Simulation summary

## Ag3PSe4 (Pmn21), +0.8% biaxial strain in the (100) plane
DFT-PBEsol results
directionally averaged hole effective mass (harmonic mean): 0.761 m₀
E_strain: 0.721 meV/atom
average in-plane stress (tensile positive): 0.649 GPa

## At2Zn (I-42d)
DFT-PBEsol results
directionally averaged hole effective mass (harmonic mean): 0.378 m₀
G_VRH: 6.62 GPa
polycrystalline Young's modulus (Hill): 16.39 GPa
single-crystal elastic constant C11: 15.84 GPa
single-crystal elastic constant C12: 3.53 GPa

## BeBiNa (P4/nmm)
MS2 results
directionally averaged hole effective mass (harmonic mean): 0.118 m₀

## AgF3Li2 (P-3m1), at 3 GPa
LAK results
remark: doubtful: the cell isn't fully relaxed
directionally averaged hole effective mass (harmonic mean): 2.803 m₀
median optical excitation energy: 10.87 eV

## Ba2O6SnTi (P4/mmm), +5.4% shear strain between [001] and [110]
DFT-r2SCAN results
remark: doubtful
directionally averaged hole effective mass (harmonic mean): 1.171 m₀

## AlCu2ScSe4 (Aem2)
DFT-PBEsol results
remark: doubtful: the gap is so narrow that the bands may be inverted
directionally averaged hole effective mass (harmonic mean): 0.667 m₀

## post-perovskite CaO3Pt
DFT-PBEsol results
remark: doubtful
directionally averaged hole effective mass (harmonic mean): 1.986 m₀

## Sc6WO12 (R-3)
AK13 results
directionally averaged hole effective mass (harmonic mean): 1.351 m₀